* Cs₄CdAsP in #160: r²SCAN volume per atom 47.1 A^3/atom
* Au₄CuAgSn₆ in #156: GGA-PBEsol electronic density of states near the Fermi level (within about 0.4 eV) 0.339 states/eV per atom, mixing energy relative to Au₂CuSn₃ and Au₂AgSn₃ in the P6̄m2 structure 0.222 meV per atom
* PdNiGeSi in Pmn21, (100) surface, 5.1 Å film: GGA-PBEsol E_surf 1.56 J/m^2
* β-NaFeO2-type MgSiN₂, (100) surface, 8.0 Å thin film: GGA-PBE calculated electronic band gap 2.13 eV [experiment: bulk MgSiN2 (Pna21): band gap = 5.6 eV (X-ray emission and absorption)]